crystal	space group	system	method	work function [eV]
Ti₅Si₃C(10-11) surface	P6₃/mcm	-	r²SCAN	3.67
Ba₄Tb₈Rh₁₄Ir₉(001) surface	P2/m	-	r²SCAN	2.31
Co2CuTe	P-3m1	(0001) surface	r²SCAN	4.40
AgCo2O4	P2/m	(11-3) surface	r²SCAN	6.08
Ag₃SbTe₄(201) surface	C2/m	-	r²SCAN+rVV10	5.00
SrMoN2	P63/mmc	(10-12) surface	r²SCAN	2.76
Rh₂InGa(110) surface	Fm-3m	-	r²SCAN+rVV10	4.83
Sc₄Hf₃ZrFe₁₆(110) surface	Cmm2	-	r²SCAN	3.54
Zr₂BeAl₃(11-23) surface	R-3m	-	r²SCAN	3.99
Ni₂AlSi(211) surface	Fm-3m	non-spin-polarized	r²SCAN	4.67
RbIn31	I4/mmm	(201) surface	r²SCAN	3.68
CsSc₄Ir₂Sn₂(001) surface	P4/mmm	-	r²SCAN	1.74